Computed values

* HgZn2Te3 [Cc]: r2SCAN+rVV10 shear elastic modulus 21 GPa, Young's modulus 54 GPa